Simulation summary

Co4NbTa3Ge4 [P-43m, #215], +0.5% uniaxial strain along [110]; HSE06 (remark: without LO-TO splitting); highest optical phonon frequency at Γ: 324 cm^-1